Calculated properties

crystal	system	theory	remark	result
hydroxylated α-Al2O3(0001), with 15.3 bridging OH per nm²	band of the Hf-O stretch of O bonded to two Al and Hf (mixed with the skeletal bend at Al bonded to six O; Al-O stretch of O bonded to two Al and Hf; one mode per cell) at the reacting site after the step O-HfCl3* + H2O → O-HfCl2(OH)* + HCl (earlier: HfCl4 binds at O-H and loses Cl as HCl), 1.4 nm² cell	rev-vdW-DF2	the product may have lower forms	mean length of the stretching bonds 1.989 Å
α-cristobalite SiO2(101) with a single-silanol density of 4.9 nm⁻²	band of the Si-O stretch of O bonded to Hf and Si (mixed with the symmetric Hf-O stretch of O bonded to Hf and Si; the higher in wavenumber of 2 such; one mode per cell) at the reacting site after the step Hf-O-H* + SiCl4 → Hf-O-SiCl3* + HCl (earlier: HfCl4 binds at O-H and loses Cl as HCl, then H2O replaces the grafted group's Cl with OH, releasing HCl (three times)), 1.6 nm² cell	GGA-PBEsol	the product may have lower forms	mean length of the stretching bonds 1.618 Å
otherwise H-terminated Si(110)	band of the Si-H stretch of SiH bonded to three Si (2 modes per cell) at the reacting site after the step SiH2Cl* → SiH* + HCl(g) (at two bonded surface atoms (Si-SiH2Cl and Si-H)), 1.3 nm² cell	GGA-PBEsol	the product may have lower forms	mean length of the stretching bonds 1.509 Å
otherwise H-covered Ge(110)	band of the Ge-H stretch of GeH bonded to three Ge (2 modes per cell) at the reacting site after the step AsH3(g) → AsH2* + H* (at two bonded surface atoms (bare Ge and bare Ge)), 1.4 nm² cell	r²SCAN+rVV10	the product may have lower forms	mean length of the stretching bonds 1.545 Å; Cartesian force constant between the bond's two atoms (along the bond) 14.7 eV/Å²